Calculated properties

When a neutral aluminum vacancy (site 3 of 3) in GaAl3Sb4 (Cc, No. 9) (32-atom supercell, referenced to the pure elements) is calculated with r2SCAN+SOC (remark: doubtful: it includes the strain energy of another functional's geometry), the ΔE_f is 2.87 eV.
We ran r2SCAN on a neutral germanium vacancy (site 11 of 15) in Ge15C (P1, No. 1) (32-site supercell) and found that its largest host-atom relaxation distance is 1.867 Å.
We ran r2SCAN on a gold substitutional on silicon in gupeiite (triiron silicide) (1 out of 8) and found that its substitutional energy is 2.12 eV.
When neutral antisite zirconium on the yttrium sublattice in Y2ZrO5 (C2/c, No. 15) (32-atom supercell, referenced to the pure elements) is calculated with HSE06 (remark: doubtful: it includes the strain energy of another functional's geometry), the ΔE_f is 2.50 eV.
When a two-dimensional structure of Cu2SnCl6 (R3, No. 146) (thickness 1 layer) is calculated with r2SCAN+D3(BJ), the cleaving energy is 0.26 J m-2.
When a lead substitutional on indium in TiCu9In2 (R-3m, No. 166) (1 out of 8) is calculated with HSE06 (remark: doubtful), the substitutional energy is 0.66 eV.
When the Y6PdCu5 (010) surface (Cmmm, No. 65) (21.8 Å thin film) is calculated with BEEF-vdW, the work function φ is 3.37 eV.
When a neutral Zn vacancy in SrZn2F6 (P-31m) (27-atom cell) is calculated with LDA, the net μ_spin per cell is 2 μB and the largest single-site spin moment (m_max) is 0.172 μB.